compound	space group	system	method	remark	result
Ta2ZrSi2 (100)	P4/mbm	10.3-Å-thick slab	r²SCAN+D3(BJ)-ATM+SOC	-	electronic DOS in a window of about ±0.2 eV centered on the Fermi energy 0.650 states/eV per atom
Al2NiLu (001)	Cmcm	16.9-Å-thick slab	r²SCAN-L	-	electronic DOS in a window of about ±0.2 eV centered on the Fermi energy 0.519 states/eV per atom
Sn3Sc4Y2O2 (101)	I4/mmm	4.3-Å-thick slab	GGA-PBEsol	-	electronic DOS in a window of about ±0.2 eV centered on the Fermi energy 1.010 states/eV per atom
VNiGe	P21/m	(010) surface, 6.1 Å film	LDA	-	electronic DOS in a window of about ±0.2 eV centered on the Fermi energy 0.978 states/eV per atom
CuAu2	I4/mmm	-	LDA	-	electronic DOS in a window of about ±0.2 eV centered on the Fermi energy 0.273 states/eV per atom; average band velocity magnitude at E_F 10.47 10⁵ m/s
Mn5Co	Cmmm	-	LDA	-	electronic DOS in a window of about ±0.2 eV centered on the Fermi energy 1.543 states/eV per atom; degree of spin polarisation around E_F -0.03 %; maximum spin magnetic moment on a single atom 0.345 μB
Ni6Ge2Si (10-10)	P-62m	22.2-Å-thick slab	r²SCAN	-	electronic DOS in a window of about ±0.2 eV centered on the Fermi energy 0.401 states/eV per atom
Ta2TiSi2 (100)	P4/mbm	13.2-Å-thick slab	GGA-PBEsol	-	electronic DOS in a window of about ±0.2 eV centered on the Fermi energy 0.619 states/eV per atom
GaCuPdHf	F-43m	-	LDA	-	electronic DOS in a window of about ±0.2 eV centered on the Fermi energy 0.361 states/eV per atom; average band velocity magnitude at E_F 5.233 10⁵ m/s
Li2IrCl6	R-3	-	PBEsol+SOC	-	electronic DOS in a window of about ±0.2 eV centered on the Fermi energy 0.495 states/eV per atom; maximum spin magnetic moment on a single atom 0.153 μB; maximum magnitude of the site-projected orbital moment 0.246 μB
Co4MnGe6 (001)	I-42m	12.8-Å-thick slab	LDA	-	electronic DOS in a window of about ±0.2 eV centered on the Fermi energy 0.518 states/eV per atom; degree of spin polarisation around E_F -8.52 %; maximum spin magnetic moment on a single atom 3.843 μB
Nb5Ir4Pd	P4/mmm	(110) surface, 4.0 Å film	GGA-PBEsol	-	electronic DOS in a window of about ±0.2 eV centered on the Fermi energy 1.117 states/eV per atom
AlTa (100)	I4_1/amd	9.8-Å-thick slab	HSE03	-	electronic DOS in a window of about ±0.2 eV centered on the Fermi energy 0.596 states/eV per atom
WNb8	I4/mmm	-	r²SCAN+SOC	-	electronic DOS in a window of about ±0.2 eV centered on the Fermi energy 1.267 states/eV per atom
VMoTa4C6 (110)	C2/m	8.8-Å-thick slab	LDA	-	electronic DOS in a window of about ±0.2 eV centered on the Fermi energy 0.494 states/eV per atom
Al3ZnNi4 (110)	P4/mmm	4.0-Å-thick slab	r²SCAN	doubtful	electronic DOS in a window of about ±0.2 eV centered on the Fermi energy 0.629 states/eV per atom
Sc2NiAg	P4/mmm	(110) surface, 4.5 Å film	HSE	-	electronic DOS in a window of about ±0.2 eV centered on the Fermi energy 0.750 states/eV per atom
Ba3AuAg3	-	(100) film, about 11 Å thick (on the ordered crystal's own axes), with Zn for the outermost Ag	r²SCAN	-	electronic DOS in a window of about ±0.2 eV centered on the Fermi energy 0.651 states/eV per atom
Y2PtAg	P4/mmm	-	WC	doubtful	electronic DOS in a window of about ±0.2 eV centered on the Fermi energy 0.680 states/eV per atom
MgRh3In2	P-3m1	(10-10) surface, 3.9 Å film	GGA-PBEsol	-	electronic DOS in a window of about ±0.2 eV centered on the Fermi energy 1.183 states/eV per atom
AlGaZn2Zr2	-	thin film exposing the (11-20) face, ~8 Å thick	GGA-PBEsol	-	electronic DOS in a window of about ±0.2 eV centered on the Fermi energy 0.630 states/eV per atom
Zn5Cu4Ba2 (100)	C2/m	5.1-Å-thick slab	GGA-PBEsol	-	electronic DOS in a window of about ±0.2 eV centered on the Fermi energy 0.578 states/eV per atom
Pt3Cu4	R3m	-	r²SCAN	-	electronic DOS in a window of about ±0.2 eV centered on the Fermi energy 0.460 states/eV per atom
Al6Cu2CoRh (11-20)	P3m1	8.1-Å-thick slab	HSE	doubtful	electronic DOS in a window of about ±0.2 eV centered on the Fermi energy 0.345 states/eV per atom